Computed values

formula & space group & method & formation energy [eV/atom] \\
\hline
RbTeF6 & R-3m & DFT-r2SCAN & -2.4 \\
TcSCl3 & P-1 & r2SCAN+rVV10 & -0.8 \\
SbAs & R3m, rhombohedral & DFT-PBEsol & 0.0 \\
layered LiVO2 & R-3m & r2SCAN0 & -2.9 \\